{"formula": "180° ferroelectric domain wall lying in the (10-10) plane of wurtzite AlN", "case": "IDB* zigzag inversion domain boundary, -2% biaxial strain perpendicular to the c axis", "xc": "PBEsol", "remark": "not checked against measurements", "wall energy [mJ/m²]": 277.8, "barrier for the whole wall to move one step [mJ/m²]": 613.9, "change in polarization across the wall [μC/cm²]": 287.4}
{"formula": "the 180° domain wall on (010) in polar orthorhombic (Pca21) ZrO2", "case": "with the tetragonal pattern kept and the polar layers shifted by half a cell, strained across the polar axis by +1.5% along a and 0% along b", "xc": "HSE06 on r2SCAN+rVV10 geometries", "remark": "not checked against measurements", "wall energy [mJ/m²]": 222.7, "barrier for the whole wall to move one step (with oxygen staying in its cation tetrahedron) [mJ/m²]": 45.0}
{"formula": "180° domain wall of (100) orientation in HfO2 in its polar orthorhombic Pca2_1 structure", "case": "tetragonal pattern unchanged across the wall, polar layers lined up, nonpolar axes a and b strained by -1.5% and 0%, respectively", "xc": "HSE06 on r2SCAN+rVV10 geometries", "remark": "not checked against measurements", "wall energy [mJ/m²]": 219.6, "barrier for the whole wall to move one step (with oxygen staying in its cation tetrahedron) [mJ/m²]": 105.8}
{"formula": "180° domain wall of (100) orientation in Hf0.5Zr0.5O2 in its polar orthorhombic Pca2_1 structure", "case": "with the tetragonal pattern reversed and the polar layers in register, cations ordered in planes that alternate along c", "xc": "HSE06 on r2SCAN+rVV10 geometries", "remark": "not checked against measurements", "wall energy [mJ/m²]": 304.5, "barrier for the whole wall to move one step (with oxygen crossing the cation plane) [mJ/m²]": 33.8}
{"formula": "180° ferroelectric domain wall lying in the (21-30) plane of wurtzite ZnO", "case": "IDB* domain wall, kink-to-kink distance 2½ cells, elementary step carried by the kinks already present", "xc": "PBEsol", "remark": "not checked against measurements", "wall energy [mJ/m²]": 182.4, "barrier for the whole wall to move one step [mJ/m²]": 86.8, "change in polarization across the wall [μC/cm²]": 170.6}
{"formula": "180° domain wall of (010) orientation in Hf0.944Si0.056O2 in its polar orthorhombic Pca2_1 structure", "case": "wall type with unswitched tetragonal distortion and zero relative shift of the polar layers, one random distribution of the cations, 216 sites in the model", "xc": "r2SCAN+rVV10", "remark": "not checked against measurements; the walls aren't all flat; a lower form on the path isn't counted", "wall energy [mJ/m²]": 134, "mean barrier for the wall to move one step, held flat (with oxygen staying in its cation tetrahedron) [mJ/m²]": 71}
{"formula": "180° ferroelectric domain wall lying in the (11-20) plane of wurtzite AlP", "case": "armchair polarity-inversion boundary at +3% biaxial strain across the c axis", "xc": "LDA on r2SCAN+rVV10 geometries", "remark": "not checked against measurements", "wall energy [mJ/m²]": 192.5, "barrier for the whole wall to move one step [mJ/m²]": 201.1}
{"formula": "180° ferroelectric domain wall lying in the (11-20) plane of wurtzite SiC", "case": "armchair polarity-inversion boundary at -4% biaxial strain across the c axis", "xc": "PBEsol", "remark": "not checked against measurements", "wall energy [mJ/m²]": 661.9, "barrier for the whole wall to move one step [mJ/m²]": 688.7, "change in polarization across the wall [μC/cm²]": 420.9}